{"compound": "OH-terminated amorphous SiO2 (4.1 OH nm⁻²)", "system": "loss peak (mostly the antisymmetric C-H stretch of CH3 bonded to N) in the infrared difference spectrum (after less before, reacting groups only, field normal to the surface, 20 cm-1 line width) of the step O-H* + O-Hf(C5H5)(NMe2)2* → (O)2Hf(C5H5)(NMe2)* + HNMe2 (earlier: HfCp(NMe2)3 binds at O-H and loses NMe2 as HNMe2), 1.5 nm² surface cell", "method": "r²SCAN+rVV10", "remark": "such values missed their lab check in r2SCAN+rVV10; one small patch, and a learned potential made the glass; the product may have lower forms", "harmonic frequency ω [cm⁻¹]": 3109}